First-principles data

[ωB97X-D3(BJ)] gaseous HfCl(NMe2)2, name: chlorobis(dimethylamido)hafnium: d(Hf–Cl) = 2.386 angstrom, distance from central Hf to ligand N = 2.017 angstrom, Cl–Hf–N valence angle = 120 degrees, ∠N–Hf–N = 119 degrees